Formula; Symmetry; System; Functional; Remark; Density of states within about 0.2 eV of the Fermi energy [states/eV per atom]
orthorhombic B3N4Sb; #25; -; r2SCAN+D3(BJ); -; 0.204
hexagonal AlILiP; #186; +2% (0001) biaxial strain, out-of-plane dimension fixed; DFT-PBEsol; doubtful; 0.166